At the rev-vdW-DF2 level, the sublimation reaction 2 Cu(OAc)(s) → Cu2C4H6O4(g) (polymeric chains, space group P21/m, 4 formula units in the primitive cell) (remark: this method missed its lab check on differences between like compounds; a free molecule has an imaginary mode; this functional's sublimation energies depend on the pseudopotentials) shows a static sublimation energy without vibrational contributions of 128.6 kJ mol⁻¹ and an enthalpy change on sublimation at 298 K of 122.8 kJ mol⁻¹.
At the ωB97M(2) with measured sublimation enthalpies and rev-vdW-DF2's formation energy of the solid level, the reaction CoCp(CO)2(g) + 2 AlH(CH3)2(g) → CoAl(s) + AlCp(g) + 1/2 C2H4(g) + 2 CO(g) + 3 CH4(g) (remark: the same calculation in ωB97M-V missed its lab check) shows a reaction enthalpy at 298 K of 0.30 eV.
According to LAK + Boltzmann transport with a constant mean free path, hexagonal Zr5Al4 in P6_3/mcm (crystal structure from r2SCAN) (remark: the same calculation in r2SCAN missed its lab check; so anisotropic that a polycrystal's value can lie far from the mean) has a 1/(e·abs(mean RH)) at 295 K of 1.81 ×10²² cm⁻³ and a Hall mobility at 295 K normalized to a 1 nm mean free path of 1.75 cm²/Vs.
According to DFT (r2SCAN), Cl bound to the Al vacancy in cubic Ni3Al in Pm-3m (Cl at a site neighboring 12 Ni) (remark: run without spin, though r2SCAN would give the crystal moments) has a d_min(Cl-Ni) of 2.25 Å and an off-center displacement of Cl from the vacancy at the nearest ideal Al site of 0.44 Å.
According to HSE06 + Boltzmann transport with a constant mean free path, orthorhombic BaIn2 in Imma (r2SCAN-relaxed structure, a < b < c) (remark: not checked against measurements) has a transverse orbital magnetoresistance Δρ/ρ at Bλ = 100 T nm (averaged over three axes) of 4.4 %, a transverse orbital magnetoresistance Δρ/ρ at Bλ = 1000 T nm (averaged over three axes) of 160 %, a longitudinal orbital MR ratio [ρ(B) − ρ(0)]/ρ(0) at Bℓ = 100 T nm, three-axis mean of 1.9 % and a longitudinal orbital MR ratio [ρ(B) − ρ(0)]/ρ(0) at Bℓ = 1000 T nm, three-axis mean of 28 %.
According to r2SCAN+rVV10, H2O2 on wurtzite-type ZnO(10-10) bearing 3.0 singly coordinated OH, 3.0 bridging OH and 3.0 molecular H2O per nm² (molecularly adsorbed at 0.75 per nm²) has a Q_Bader(adsorbate), net of -0.05 e and a vacuum-level change caused by the adsorbate of 0.29 eV.
At the ωB97X-D3(BJ) level, the transition state of the gas-phase reaction Hf(CH3)2Cp2 + SiH3OH → Hf(OSiH3)(CH3)Cp2 + CH4 (singlet path; second reactant: a molecular model of a lone silanol, in its smallest model; surface modeled: silica) shows a breaking Hf–C bond length of 2.53 Å, a Mayer bond order (MBO) of the Hf–C bond being broken of 0.70, a breaking H–O bond length of 1.07 Å, a Mayer bond order (MBO) of the H–O bond being broken of 0.59, a bond-forming Hf···O distance of 2.31 Å and a Hf–O Mayer bond order (forming bond) of 0.37.
At the ωB97M-V/SMD//B3LYP-D4 with no outer waters level, [Cd(HO2)3(H2O)2]⁻(aq) (distorted trigonal bipyramidal, singlet, ligand bound by 3 O, protonated at O ×3; ligand, in any protonation state: peroxide) shows a q_IAO(Cd) of 1.54 e, an average IAO charge per HO2 ligand of -0.82 e, an average net charge per water ligand from IAO population analysis of -0.05 e and a most positive IAO partial charge among the hydrogen atoms of 0.419 e.
At the CCSD(T)//ωB97X-D3(BJ) level, the gas-phase dissociative electron attachment e⁻ + SH(OiPr) → SH + OiPr⁻ (remark: not checked against measurements) shows a 0 K thermochemical threshold energy of 0.79 eV.
According to rev-vdW-DF2//r2SCAN+rVV10, the reaction OH(surface) + HCl(g) → Cl(surface) + H2O(g) on m-ZrO2(-111) with 4.5 bridging OH nm⁻², after Cl substitution of 3.0 OH nm⁻² (surface area of 1.33 nm² per cell) (remark: not checked against measurements) has a ΔEr averaged over coverage from 0 to this value of -0.44 eV and a mean energy change of the reaction on going from 1.5 nm⁻² to this coverage of -0.31 eV.
At the DFT-PBEsol level, the step running along the [010] direction on the (100) facet of cubic Mo in Im-3m (Mo atom coordinated by 8 atoms within 3.25 Å, non-reconstructed (301) vicinal with single-height steps separating terraces of width 4.7 Å) shows an outward displacement from the bulk position normal to the vicinal surface of -0.21 Å, an average bond length change relative to bulk of -3.3 % and an εd − EF (occupied states only) of -2.20 eV.
According to HSE06 on r2SCAN geometries, an O atom (bonded to 1 In and 3 Zn; 3.40 Å from the defect) at an O vacancy (charge 0; the missing O was bonded to 1 In, 1 Ga and 1 Zn; nearest metals Ga at 1.4 Å, In at 1.8 Å, Zn at 2.5 Å, In at 3.5 Å and In at 3.5 Å) in amorphous oxide with a metal composition of In:Ga:Zn = 1:1:4 (remark: such values missed their lab check; a learned potential made the glass) has a C_Q (e²qQ/h) of ¹⁷O of 3.16 MHz.
At the DFT-PBEsol level, an isolated Mo adatom on one Zn layer pseudomorphic with Cu(111) (remark: the same calculation in r2SCAN+rVV10 missed its lab check on metal adatoms; functionals disagree on its spin; the added element's arrangement is assumed) shows an adsorption energy relative to the free atom (negative = bound) of -3.000 eV.
According to hybrid DFT (HSE06), H replacing O in the Ti3AlC(001)/m-HfO2(001)/Ti3AlC(001) MIM stack (1.6 Å from the outermost atomic plane of the electrode at interface 1, coordinated by 2 Hf and 1 Ti, 7.5×10¹³ cm⁻²) (remark: one site in one model; run without spin; not checked against measurements) has a defect formation energy at the electrode Fermi level, referenced to H2 and O2 molecules of 4.52 eV.
According to r2SCAN+rVV10, a Ta atom (in C8H24N4Ta; bonded to 4 N, and to 2 Ru and 2 Al of the surface) of reacted Ta(NMe2)5 (split into C8H24N4Ta (on Al and Ru), C2H5N (on Al and Ru) and H (on Ru)) on bare RuAl (110) substrate (θ = 1.00 nm⁻²) (remark: other products may be lower) has a vertical position with respect to the top non-H surface atom prior to adsorption of 2.5 Å.
According to CCSD(T)//PBE0-D3(BJ), the gas-phase reaction InH2(SiH3) → InH2 + SiH3 (remark: not checked against measurements) has an enthalpy of bond dissociation at 298 K of 261.0 kJ mol⁻¹.
According to ωB97M-V/SMD//B3LYP-D4, Si–O bond cleavage in the silicon oxynitride cluster model Si(NH2)2(OH)-OSiH3 by H3PO4 in aqueous solution (plus 3 explicit H2O, etchant conc. 1 M, proceeding associatively) (remark: this method missed its lab check) has a complexation free energy at 25 °C (reactant complex minus separated reactants) of -10.2 kJ mol⁻¹, a ΔG(separated reactants → TS1) for Si-O formation with 3 H transfers at 25 °C of 11.1 kJ mol⁻¹, a ΔG for forming the first intermediate, an adduct, from the separate reactants at 25 °C of -30.7 kJ mol⁻¹, a Gibbs energy ΔG at 25 °C of transition state 2 (2 hydrogen transfers) referenced to infinitely separated reactants of -13.8 kJ mol⁻¹, a relative free energy at 25 °C of the adduct formed as the second intermediate, with the sum of the isolated reactants set to zero of -56.4 kJ mol⁻¹ and a free-energy change at 25 °C on going from the isolated reactants to the third transition state (formation of the Si-O bond) of -27.8 kJ mol⁻¹.
According to ωB97X-D3(BJ), the post-reaction complex in the gas-phase reaction of CH3CH2SH with Si(O)(OSiH3)3 to give CH3CHSH and Si(OH)(OSiH3)3 (doublet; second reactant: a molecular model of a non-bridging oxygen, which is an Si-O radical; surface modeled: silica) has a C–H distance (bond broken in the reaction) of 2.15 Å, a C-H MBO (bond broken on reaction) of 0.10, an O-H internuclear distance for the bond formed in going from reactants to products of 0.97 Å and an O–H Mayer BO (bond made in the reaction) of 0.89.
At the rev-vdW-DF2 level, the reaction CH2CH* → CH2* + CH* on Si-terminated tetragonal MoSi2(112) (remark: this method missed its lab check; the surface itself rearranges) shows an activation energy from the adsorbed reactant of 0.65 eV.
According to hybrid DFT (HSE06), polar orthorhombic (Pca21) HfO2 with La on 6.25% of the cation sites and Mo on 3.12% of the cation sites (stress-free, one quasi-random Hf29La2MoO64 cell, single domain, axis 1 the long one and 3 along the polarization as counted from fluorite) (remark: not checked against measurements) has a piezoelectric stress constant e33 of -1.62 C m⁻², a piezoelectric stress constant e31 of -2.72 C m⁻², a piezoelectric stress constant e32 of -1.73 C m⁻², a piezoelectric stress constant e15 of -0.53 C m⁻² and a piezoelectric stress constant e24 of 0.38 C m⁻².
At the ωB97M-V//PBE0-D3(BJ) level, the gas-phase reaction Si(NMe2)3(NiPr2) → Si(NMe2)3 + NiPr2 (remark: not checked against measurements) shows an enthalpy of bond dissociation at 298 K of 404.5 kJ mol⁻¹, a Gibbs free energy of reaction at 298 K and 1 bar of 331 kJ mol⁻¹, a Gibbs free energy of reaction at 500 K and 1 bar of 283 kJ mol⁻¹ and a Gibbs free energy of reaction at 700 K and 1 bar of 236 kJ mol⁻¹.
At the r2SCAN+rVV10 level, anatase TiO2 with 1 W for Ti and 2 N for O in 8 formula units (lowest arrangement found, stress-free, space group Cm) (remark: not checked against measurements) shows an ECN of W of 4.9, a max. W displacement from ideal site of 0.28 Å, a max. O displacement from ideal site of 0.12 Å and a max. N displacement from ideal site of 0.14 Å.
According to optB88-vdW//rev-vdW-DF2, the reaction of adsorbed Si2H6 with adsorbed I to form adsorbed SiH3SiH2 and HI on the Si-terminated (210) surface of HfSi (lattice constants b < c < a) (remark: not checked against measurements) has a reaction energy for separately adsorbed reactants and products of 0.95 eV.
At the transition-state theory on r2SCAN+rVV10 level, the reaction Si-Si + HF → Si-F + H-Si of one molecule with one Si-Si bond in SiOₓ glass (x = 1.75, simulated as Si40O70) (one typical site, d(Si–Si) = 2.32 Å, attacked Si bound to 3 O + 1 Si, leaving Si to 3 O + 1 Si, ∠(attacked–leaving–neighbor) = 104°, 114°, 115°) (remark: not checked against measurements; the glass is a bond-switching model; other bonds change too; may be several orders of magnitude too high; no tunnelling or back reaction) shows a log10 of the rate constant in s⁻¹ from the pre-reaction complex at 25 °C of -16.0 and a log10(r/s⁻¹) for the per-bond rate r at 25 °C and an equilibrium gas pressure of 1 bar of -16.0.